LaCeY6Ag4 (I4/mmm) was studied in MACE-MPA-0 (machine-learned potential), where its aggregate shear-wave velocity VS equals 1.986 km/s and its elastic Debye temperature θD equals 218.3 K.
monoclinic Ge₄S₃Se₂Sn₂Te (No. 8) was studied in r²SCAN (remark: doubtful: it relaxed to a cell whose proportions differ from the given one's by over 8%), where its aggregate shear-wave velocity VS equals 1.703 km/s and its elastic Debye temperature θD equals 193.4 K.
orthorhombic AgS₄ScZr (No. 74) was studied in GGA-PBEsol, where its aggregate shear-wave velocity VS equals 2.440 km/s and its elastic Debye temperature θD equals 295.1 K.
Within GGA-PBEsol, monoclinic CdHgSe₃TeZn₂ (No. 8) is found to have an aggregate shear-wave velocity VS of 1.760 km/s and an elastic Debye temperature θD of 196.9 K.
Y2SbAs (P4/mmm) was studied in LDA, where its aggregate shear-wave velocity VS equals 2.799 km/s and its elastic Debye temperature θD equals 313.5 K.
LaAgSb (P-6m2) was studied in GGA-PBEsol, where its aggregate shear-wave velocity VS equals 2.320 km/s and its elastic Debye temperature θD equals 258.9 K.
Within PET-OMat-S (machine-learned potential), tetragonal GaInMg₆Sr (No. 99) is found to have an aggregate shear-wave velocity VS of 2.321 km/s and an elastic Debye temperature θD of 263.8 K.
Within GGA-PBEsol, orthorhombic Be₂N₃P (No. 36) is found to have an aggregate shear-wave velocity VS of 7.515 km/s and an elastic Debye temperature θD of 1243 K.
Within GGA-PBEsol, orthorhombic Ir₂MoTa (No. 65) is found to have an aggregate shear-wave velocity VS of 2.941 km/s and an elastic Debye temperature θD of 395.3 K.
trigonal Al₄AsB₂P₅ (No. 156) was studied in GGA-PBEsol, where its aggregate shear-wave velocity VS equals 4.376 km/s and its elastic Debye temperature θD equals 554.8 K.
monoclinic GaN₄Sc₂Y (No. 12) was studied in GGA-PBEsol, where its aggregate shear-wave velocity VS equals 4.573 km/s and its elastic Debye temperature θD equals 667.6 K.
Within GGA-PBEsol, monoclinic BaBr₂O₂SrZn (No. 8) is found to have an aggregate shear-wave velocity VS of 1.925 km/s and an elastic Debye temperature θD of 226.1 K.
Within GGA-PBEsol, triclinic Br₅CdClIrRb (No. 1) is found to have an aggregate shear-wave velocity VS of 1.156 km/s and an elastic Debye temperature θD of 120.2 K.
tetragonal MnSnZn (No. 129) was studied in GGA-PBEsol (remark: not the ground state), where its aggregate shear-wave velocity VS equals 2.442 km/s and its elastic Debye temperature θD equals 319.3 K.
Within PET-MAD-S 1.6 (machine-learned potential), Sc3ZnAlIn (I4/mmm) is found to have an aggregate shear-wave velocity VS of 2.761 km/s and an elastic Debye temperature θD of 337.1 K.
MnFe2Ga3 (Cmmm) was studied in GGA-PBEsol, where its aggregate shear-wave velocity VS equals 2.870 km/s and its elastic Debye temperature θD equals 411.4 K.